Calculated properties

We ran DFT (PBE) on the (010) surface of TiPtGe2 (space group Pmc21) (19.4 Å film) and found that its mean NN distance is 2.559 angstrom, its vertical distance between the film's topmost and bottommost nuclei is 17.73 angstrom and its minimum nearest-neighbour distance is 2.473 angstrom. When a rhombohedral ordered PbS0.5Se0.5(11-20) slab (space group R-3m) (8.6 Å slab) is calculated with DFT (PBE), the mean NN distance is 2.786 angstrom, the vertical distance between the film's topmost and bottommost nuclei is 6.495 angstrom and the minimum nearest-neighbour distance is 2.747 angstrom.